Computed values

ThW2SiC [Cmcm], interstitial H by r2SCAN -> binding energy of an extra hydrogen atom to the host lattice -0.25 eV, relaxation volume of one H interstitial 1.5 Å³, net cell magnetic moment change ΔM for one added H atom 0.00 μB